* Y3Zn4Al2 [C2/m]: DFT-PBEsol (remark: without LO-TO splitting) highest Γ-point phonon frequency 305 cm^-1
* WRb2ClI2Br3 [Fmm2, #42], +1% [100] uniaxial strain: DFT-HSE06 (remark: doubtful) calculated band-gap energy 0.28 eV
* NiMo2Ta [R-3m, #166]: DFT-r2SCAN volume per atom 15.2 Å3/atom
* C26H16O2 [P2_1/c, #14], biaxially strained by +3% in the (010) plane: HSE06+D3(BJ) calculated lowest direct band-gap energy E_dir 2.640 eV, directional harmonic mean hole mass ⟨1/mh*⟩⁻¹ 2.221 m0, E_strain 0.784 meV per atom, average in-plane stress (σxx + σyy)/2 (tensile > 0) 0.381 GPa